DFT results

[transition-state theory on ωB97M-V//r2SCAN+rVV10] F-terminated amorphous SiO₂ (4.1 F nm⁻²), reaction F* + HfCp(NMe2)3 → NMe2* + Hf(C5H5)F(NMe2)2 (HfCp(NMe2)3 = (cyclopentadienyl)tris(dimethylamido)hafnium), 1.45 nm² cell, gas at 10 Pa (remark: r2SCAN+rVV10 missed its lab check on sticking probabilities; a higher saddle may lie on the way; a lower path may exist; one patch of a glass that a learned potential made; the slab has a lower form): log10 of the site-normalized net reaction rate in s⁻¹ at 150 °C, with competing channels neglected = 4.1, log10 of the site-normalized net reaction rate in s⁻¹ at 250 °C, with competing channels neglected = 3.9, log10 of the site-normalized net reaction rate in s⁻¹ at 350 °C, with competing channels neglected = 2.9, log10 of the site-normalized net reaction rate in s⁻¹ at 450 °C, with competing channels neglected = 2.0
[transition-state theory on ωB97M-V//r2SCAN+rVV10] a-Si₃N₄ with 4.3 NH₂/nm² and 4.3 NH/nm², reaction [C2H3O2]* + HfCl4 → Cl* + [C2H3O2]HfCl3 at a full inhibitor layer of acetic acid (bound by AcOH + NH2* → C2H3O2* + NH3; 4.3 per nm²), 1.16 nm² cell, gas at 10 Pa (remark: not checked against measurements; its edge-sharing tetrahedra may be unusually reactive; one patch of a glass that a learned potential made; the slab has a lower form; with estimated vibrations): log10 of the site-normalized net reaction rate in s⁻¹ at 150 °C, with competing channels neglected = -21.1, log10 of the site-normalized net reaction rate in s⁻¹ at 250 °C, with competing channels neglected = -14.6, log10 of the site-normalized net reaction rate in s⁻¹ at 350 °C, with competing channels neglected = -10.1
[transition-state theory on rev-vdW-DF2//r2SCAN+rVV10] Ru (0001), bare, reaction Ru(tmm)(CO)3 → C7H5O3Ru* + H* (by C-H scission; Ru(tmm)(CO)3 = tricarbonyl(trimethylenemethane)ruthenium) at a full inhibitor layer of HCOOH (bound by HCOOH → CHO2* + ½ H2; 7.6 per nm²), less one molecule per cell,, 1.57 nm² cell, gas at 10 Pa (remark: not checked against measurements; an unconfirmed saddle; assumes that the H is carried off; the inhibitors move aside, over an unknown barrier; with estimated vibrations): log10 of the site-normalized net reaction rate in s⁻¹ at 150 °C, with competing channels neglected = -14.7, log10 of the site-normalized net reaction rate in s⁻¹ at 250 °C, with competing channels neglected = -12.1, log10 of the site-normalized net reaction rate in s⁻¹ at 350 °C, with competing channels neglected = -10.4
[transition-state theory on r2SCAN+rVV10] W (110), bare, reaction [C2H6N]* + HfCp2Cl2 → Cl* + [C2H6N]Hf(C5H5)2Cl (HfCp2Cl2 = dichlorobis(cyclopentadienyl)hafnium) at a full inhibitor layer of bis(dimethylamino)dimethylsilane (bound by SiMe2(NMe2)2 → SiC4H12N* + C2H6N*; 1.3 per nm²), 1.48 nm² cell, gas at 10 Pa (remark: not checked against measurements; from a constrained structure, not a true saddle; with estimated vibrations): log10 of the site-normalized net reaction rate in s⁻¹ at 150 °C, with competing channels neglected = -17.9, log10 of the site-normalized net reaction rate in s⁻¹ at 250 °C, with competing channels neglected = -14.8, log10 of the site-normalized net reaction rate in s⁻¹ at 350 °C, with competing channels neglected = -12.7